Simulation summary

Within LAK on r²SCAN geometries, InP (F-43m) with Si replacing 3.12% of the In atoms (6.1×10²⁰ cm⁻³) (periodic array of neutral dopants, at the undoped r2SCAN+rVV10 lattice, no spin-orbit coupling) (remark: the same calculation in HSE06 missed its lab check) is found to have a calculated change in the band gap (undoped host with as many electrons in jellium) of -0.005 eV.
Within rev-vdW-DF2, CH2CC adsorbed on Al-terminated θ-CuAl2(001) (remark: the surface itself rearranges) is found to have a net Bader charge on the adsorbate of -2.56 e, a work function change on adsorption (one adsorbate per 1.46 nm²) of 0.14 eV and a highest harmonic wavenumber of the adsorbate of 2999 cm-1.